DFT results

Task: estimate the r2SCAN meta-GGA result for Lu substituting for Y in YSc2AlC (P4/mmm) (1 in 8).
Answer: length of lattice vector a 4.539 Å, length of lattice vector c 4.819 Å, ⟨d_NN⟩ (dopant site, 2-fold coordination) 2.371 Å and relative change in mean atomic volume -0.501 %

Task: estimate the r2SCAN meta-GGA result for Si substituting for P (site 3 of 6) in In3Ga4P6As (Imm2) (1 in 12).
Answer: length of lattice vector a 3.994 Å, cell length b 4.002 Å, length of lattice vector c 40.31 Å, ⟨d_NN⟩ (dopant site, 4-fold coordination) 2.412 Å and relative change in mean atomic volume 0.644 %